formula	space group	case	theory	remark	result
reaction Ni(CH2CHCH2)(Cp)* → Ni(CH2CHCH2)* + (Cp)* on Ni-terminated δ-Ni2Si(100) (axes b < a < c) precovered with 1.9 CH2CHCH2 per nm²	-	cell cross-section 1.05 nm^2	rev-vdW-DF2	the layer rearranges into a higher form than its reference, and a lower one may exist	d(Ni–C) at the transition state for the bond being cleaved 2.88 Å; magnitude of the imaginary frequency at the transition state in the rigid-slab approximation 45 1/cm; transition-state net Bader charge of the adsorbate -0.63 e; ZPE correction to the forward barrier -0.04 eV
MoO₂Cl₂/SiH₂I₂ thermal ALD of Mo₅Si₃ (MoO₂Cl₂ dosed first) on Si-terminated Mo₅Si₃(110)	-	doses: 10 Pa for 2 s then 100 Pa for 10 s, with 5 s purges	a mean-field microkinetic model on r2SCAN+rVV10//rev-vdW-DF2 (worse than guessing on published processes)	this model missed its lab check; some by-products' volatility is assumed; saturation is unsure, as dense layers rebuild the surface; no growth of Mo5Si3, with solid SiO2 favoured; that may be false, as this functional puts deposition too far uphill	net growth per cycle of molybdenum at a deposition temperature of 400 °C 0.00 atoms/nm²; net growth per cycle of silicon at a deposition temperature of 400 °C 0.00 atoms/nm²
dissociation of Ta(CH₃)₂(NH₂)Cl₂* into Ta(CH₃)₂(NH)Cl₂* and H* on N-terminated ε-TaN(10-11)	-	-	optB88-vdW//rev-vdW-DF2	the same calculation in rev-vdW-DF2 missed its lab check; a bond is so stretched that an adsorbate may be little more than its pieces; the barrier may be far too high, as the path may not begin at the reactant's lowest pose	reaction barrier measured from the adsorbed reactant 1.33 eV
Co	P6₃/mmc, No. 194	sheared along [1-100] on the (0001) plane with hydrostatic pressure held at 8 GPa, remaining stresses relaxed, stress and strain referenced to the hydrostatically compressed crystal	PBEsol	-	volumetric strain at a shear strain of 14% 0.9 %
alpha-Al2O3	R-3c	Hf on Al's site next to a vacancy of Al, charge -3, spin 1/2, about C1 symmetry, nucleus: Al with 6 O at 1.81 to 2.00 Å, 3.42 Å from the atom with the most spin	DD-PBE0 on HSE06 geometries	the sign means little, as η is near 1	²⁷Al quadrupolar coupling constant 3.41 MHz
NH₂/NH-terminated β-Si₃N₄(0001) (6.0 NH₂ nm⁻², 6.0 NH nm⁻²)	-	band of the twist of NH2 bonded to Hf and N (mixed with the rock of NH2 bonded to Hf and N; bend of NH bonded to Hf and N; one mode per cell) at the reacting site after the step N-HfCl3* + N2H4 → N-HfCl2(NHNH2)* + HCl (earlier: HfCl4 binds at N-H and loses Cl as HCl), supercell cross-section 1.5 nm²	r2SCAN+rVV10	such values missed their lab check in r2SCAN+rVV10; the product may have lower forms	harmonic wavenumber 1160 1/cm; harmonic wavenumber after deuteration (H → D) 861 1/cm
aqueous oxidation of a corner Si(OH)-Si linkage in an H-terminated 10-atom Si cluster that represents the (111) surface, by H₂O₂ in the presence of HCl	-	3 additional explicit waters, 1 M preassociated etchant, alternative (not the lowest) path, one-step oxidation	ωB97M-V/SMD//B3LYP-D4	this method missed its lab check; probably too high, as this functional overestimates saddles with a long O-O bond	ΔG‡ at 25 °C (maximum rise in G from the reactants or any prior minimum) 136.5 kJ mol⁻¹
amorphous multicomponent oxide with In, Ga and Zn cations in a mole ratio of 1:3:6	-	O atom (neighbours Ga at 1.83 Å (which has 4 O), Ga at 1.89 Å (4 O), In at 2.25 Å (6 O)), sample 5, generated by quenching, no defect introduced, smeared by 1 eV, energy axis anchored to the peak position measured for ZnO	LAK with a full core hole on r2SCAN geometries	such values missed their lab check; a learned potential made the glass	O K-edge XANES onset energy at σ = 0.25 Mb 532.48 eV; spectral centroid E_c of the oxygen K-edge absorption in the range 528 to 548 eV 538.50 eV; energy of the 1st of 2 peaks in the oxygen K-edge X-ray absorption spectrum 534.3 eV; O K-edge absorption peak energy (2nd of 2 peaks) 545.5 eV
one adsorbed In atom on the bare (110) surface of RuAl	-	-	transition-state theory on r2SCAN+rVV10 with rev-vdW-DF2's prefactor	this method missed its lab check on barriers; the program warned about an electronic state; the slab's magnetism may be an artefact	k_hop,2 per path, second-easiest direction (T = 25 °C) 12 s⁻¹; k_hop,2 per path, second-easiest direction (T = 100 °C) 2200 s⁻¹; k_hop,2 per path, second-easiest direction (T = 250 °C) 880000 s⁻¹; k_hop,2 per path, second-easiest direction (T = 400 °C) 2.4e+07 s⁻¹
amorphous InGaZnO₄ surface carrying 6.9 × 10¹⁴ OH/cm²	-	band of the Sn-O stretch of O bonded to Ga, In and Sn (mixed with the In-O stretch of O bonded to Ga, In and Sn; Ga-O stretch of O bonded to Ga, In and Sn; one mode per cell) at the reacting site after the step O-SnMe3* + H2O → O-SnMe2(OH)* + CH4 (earlier: SnMe4 binds at O-H and loses Me as CH4), supercell cross-section 1.2 nm²	rev-vdW-DF2	one small patch, and a learned potential made the glass; the product may have lower forms	bond length averaged over the stretching bonds 2.058 Å
VN	P-6m2, No. 187	substitutional germanium on the nitrogen site (Ge_{N}), Δμ_i ≤ 0 and vacancy E_f ≥ 0 as the only bounds on the rich limits, no limits from other compounds	PBEsol on r2SCAN geometries	not checked against measurements	defect formation energy of dissolved Ge, V-rich chemical potentials, bulk Ge reference 4.95 eV; defect formation energy of dissolved Ge, N-rich chemical potentials, bulk Ge reference 7.71 eV
rutile GeO2	P42/mnm	Os on Ge's site, charge +1, spin 3/2, about D2h symmetry, nucleus: Os with 6 O at 1.93 to 1.94 Å, part of the defect and with the most spin	DD-PBE0 on HSE06 geometries	transition-metal guests' couplings missed their lab check; the ground state is unsure; the orbital term is left out, and may be large; the isotropic part lacks core polarization	¹⁸⁹Os anisotropic hyperfine parameter b (A_∥ = a + 2b) 3.09 MHz
periclase (MgO)	-	boron-boron pair (BMg–BMg), charge -1, spin 1/2, about C2v symmetry, nucleus: Mg with 6 O at 2.05 to 2.20 Å, 2.7 Å from the atom with the most spin, mean of 4 alike	DD-PBE0 on HSE06 geometries	the isotropic part lacks core polarization	²⁵Mg Fermi contact term a_iso 0.99 MHz; anisotropic ²⁵Mg hyperfine coupling constant b (A∥ = a + 2b) -0.12 MHz
HF-induced splitting of Si(OH)F₂-OSiH₃ (SiO₂ model cluster) at its Si–O bond under aqueous conditions	-	no further explicit solvent waters, etchant at 1 M, associative pathway	DLPNO-CCSD(T)/CBS//B3LYP-D4 plus ωB97M-V/SMD solvation	this method missed its lab check; the change with temperature is unreliable	base-10 logarithm of the per-bond Eyring rate in s⁻¹ at 80 °C and an etchant concentration of 1 mol L⁻¹ -4.0
interstitially incorporated W in amorphous GeS₂	-	average of the lowest-energy sites of the cells	r²SCAN	not checked against measurements; a learned potential made the glass; the guest binds to a flaw of the glass in some cells; inside a band	transition level ε(4+/2+) measured from the VBM -1.01 eV
C on Si's site with added F near the interface of nitrided SiO2 on the polar faces of 4H-SiC	-	nitrided SiO₂/4H-SiC interface 1 (Si face, (0001)), 5.8 Å into the 4H-SiC	HISS	one site in one model; the same calculation in HSE06 missed its lab check	trap energy E_T − E_V for the +1/-1 transition, with E_V of 4H-SiC 2.16 eV